GGA-PBEsol run on hexagonal MoSiC2 [P63mc], P_C center (3-fold site), 6.25% P-doped finished: density of states within about 0.4 eV of the Fermi level = 0.459 states/eV per atom
GGA-PBE run on trigonal PbGe [P3m1] finished: density of states within about 0.4 eV of the Fermi level = 0.420 states/eV per atom
GGA-PBEsol run on Nb2Si3C5 [Cm], neutral C vacancy (site 2 of 3), 30-atom cell finished: density of states within about 0.4 eV of the Fermi level = 0.414 states/eV per atom
GGA-PBE run on rhombohedral FeCoSi4 [R-3m], neutral V_Co center, 24-atom host supercell finished: density of states within about 0.4 eV of the Fermi level = 0.548 states/eV per atom
GGA-PBEsol run on orthorhombic CoNi3 [Cmmm], neutral Ni_Co center, 32-atom host supercell finished: density of states within about 0.4 eV of the Fermi level = 1.347 states/eV per atom, spin polarisation near the Fermi level = -69.48 %, net spin moment of the cell = 27.64 μB, largest spin moment on one atom = 1.692 μB
r²SCAN run on Ni [Fm-3m], C substituting for Ni, 1 in 27 finished: density of states within about 0.4 eV of the Fermi level = 1.132 states/eV per atom, spin polarisation near the Fermi level = -68.79 %, net spin moment of the cell = 16.32 μB, largest spin moment on one atom = 0.809 μB
WC run on D019 NbCo3 finished: density of states within about 0.4 eV of the Fermi level = 1.117 states/eV per atom
GGA-PBE run on tetragonal Fe2Co3 [I4/mmm] finished: density of states within about 0.4 eV of the Fermi level = 0.783 states/eV per atom, spin polarisation near the Fermi level = -59.83 %, largest spin moment on one atom = 2.716 μB